First-principles data

Crystal; Symmetry; Case; Theory; Remark; Result
Y6SiSe3S2; C2/m, monoclinic; -; PET-MAD-S 1.6 (machine-learned potential); -; K_0 75 GPa
FePd2Au (110) surface; P4/mmm, tetragonal; 3.9 Å film; HSE06; doubtful: it includes the strain energy of another functional's geometry; surface energy σ 1.37 J/m²
PdSe6I2; P-1; sheet, 2 layers; r²SCAN+D3(BJ); -; directional harmonic mean hole mass ⟨1/m_h*⟩⁻¹ 1.084 m_0
Ti2Sn2S5Se3; Cm, monoclinic; neutral Sn-on-Se antisite defect (next to 2 Sn and 1 Ti), 24-atom cell; HSEsol; -; theoretical HOMO-LUMO gap 0.158 eV
TiNb2WAl12; Cmm2, orthorhombic; neutral Ti-on-Al antisite defect (next to 8 Al, 2 Ti and 2 W), 48-atom cell, from the pure elements; r²SCAN-L; doubtful: it includes the strain energy of another functional's geometry; defect formation enthalpy ΔH_f 0.70 eV
Mg14YSn; P-6m2, hexagonal; neutral Y-on-Mg antisite defect (next to 10 Mg and 2 Y), 32-atom cell, from the pure elements; r2SCAN; -; defect formation enthalpy ΔH_f 0.21 eV
La3In2Ga2 (010) surface; C2/m, monoclinic; 8.3 Å film; optB88-vdW; -; density of states within about 0.2 eV of the Fermi energy 0.994 states/eV per atom
TiCo5Al4; P4/mmm, tetragonal; -; PBEsol; -; mean atomic volume 11.6 Å^3/atom
UOS (100) surface; P4/nmm, tetragonal; 3.7 Å film; r2SCAN; doubtful; "density of states within about 0.2 eV of the Fermi energy 0.426 states/eV per atom; spin polarization P close to the Fermi level 100 %"
Ta7Rh6; R-3m, rhombohedral; -; r²SCAN+D3(BJ)-ATM+SOC; doubtful: it includes the strain energy of another functional's geometry; heat of formation -0.45 eV atom⁻¹
YScRhPt; P4mm, tetragonal; neutral Pt vacancy, 32-atom cell; r²SCAN+SOC; -; density of states within about 0.4 eV of the Fermi energy 0.499 states/eV per atom
PtAg (110) surface; P4/nmm, tetragonal; 3.9 Å film; r2SCAN; -; workfunction 5.10 eV
Ti2Pt9In; P4/mmm, tetragonal; neutral Ti vacancy, 24-atom cell, from the pure elements; HSE06; doubtful: it includes the strain energy of another functional's geometry; defect formation enthalpy ΔH_f 5.02 eV
BaSrZn2; R3m, rhombohedral; neutral Ba-on-Sr antisite defect, 28-atom cell; r2SCAN; -; density of states within about 0.4 eV of the Fermi energy 0.937 states/eV per atom
La4Ni3O8; Fmmm, orthorhombic; Ir replacing Ni (site 1 of 2), 1 in 6; HSE06; doubtful: the cell isn't fully relaxed; "density of states within about 0.4 eV of the Fermi energy 0.018 states/eV per atom; net magnetic moment of the simulation cell (spin only) 3 μ_B; maximum site-projected spin moment 1.010 μ_B"
TiTaMo4 (100) surface; Cmmm, orthorhombic; 4.4 Å film; HSE06; -; workfunction 4.47 eV